DFT results

- ZnInNO (space group Pmc21): r²SCAN average volume per atom 13.9 Å³/atom
- In2CuAgTe4 (space group I-42m): PET-OMat-S (machine-learned potential) average volume per atom 33.0 Å³/atom
- ordered ZnS0.75Se0.25 (space group Amm2): PET-OMAD-S+D3(BJ) (machine-learned potential) average volume per atom 19.4 Å³/atom
- Ti4P5 (space group I4/m): LDA average volume per atom 15.6 Å³/atom